First-principles data

| Compound | Space group | System | Functional | Remark | Result |
|---|---|---|---|---|---|
| BaCaAl4 | Pmmm | neutral Al interstitial, 24-atom cell | PBE | - | density of states within about 0.4 eV of the Fermi level 0.530 states/eV per atom |
| tetragonal TiTaRu₂ | #123 | - | r2SCAN | doubtful: it includes the strain energy of another functional's geometry | energy of formation -0.60 eV/atom |
| PdNiSi2 | Pmc21 | (010) surface, 5.9 Å film | r2SCAN | - | surface energy 1.88 J/m2 |
| monoclinic SnGeSSe | #11 | - | PBE0@PBE | - | calculated smallest direct gap 1.772 eV |